Computed values

We ran r²SCAN on an O atom (bonded to 1 In and 2 Zn; 3.90 Å from the defect) at interstitial H (charge +1; as a hydroxyl; nearest metals Zn at 2.3 Å, Zn at 2.6 Å, Zn at 2.6 Å, Zn at 2.7 Å and Ga at 2.8 Å) in amorphous InGaZnO4 (a-InGaZnO4) (remark: such values missed their lab check; a learned potential made the glass; the sign means little, as η is near 1) and found that its ¹⁷O NMR quadrupolar coupling parameter C_Q is 4.67 MHz and its η (EFG) is 0.94.